Computed values

KVBrCl4 (space group C2/m, #12); r2SCAN+U+rVV10; energy above the hull (EAH) 85 meV per atom; density ρ 2.65 g/cc